Compound; Method; Remark; v_Rh migration energy, [11̄0] direction [eV]; v_Rh migration energy, [332̄] direction [eV]; Rh SIA migration energy along [11̄0] [eV]; Rh SIA migration energy along [332̄] [eV]
Rh self-diffusion along the Σ11 (113)[1-10] symmetric tilt grain boundary in fcc Rh; PBEsol; the same calculation in r2SCAN missed its lab check; 0.82; 1.81; 0.72; 1.00